Computed values

At the r2SCAN meta-GGA level, Sn$_2$Ge$_3$SeTe$_4$ in Cm (remark: doubtful: the gap is so narrow that the bands may be inverted) shows an electron effective mass of 0.10 m_e.
According to DFT (PBEsol), a neutral Si vacancy in FeSi-type RuSi in P213 (32-atom cell, Si-rich) has a formation energy of 3.25 eV.